When an unsupported 6-cation-layer Hf$_{0.5}$Zr$_{0.5}$O$_2$ ($\bar{1}$11) slab cleaved from the monoclinic P21/c phase (Hf and Zr in alternate planes, with 2 H2O taken up on each face, doped with 2 N for O and 1 O vacancy per 44 Å² cell, dopants in the outermost cation layer at the face with the higher vacuum level before doping) is calculated with PBEsol on r2SCAN+rVV10 geometries (remark: the same calculation in r2SCAN+rVV10 missed its lab check), the segregation energy from the film's middle (negative if favorable) is -1.806 eV per N.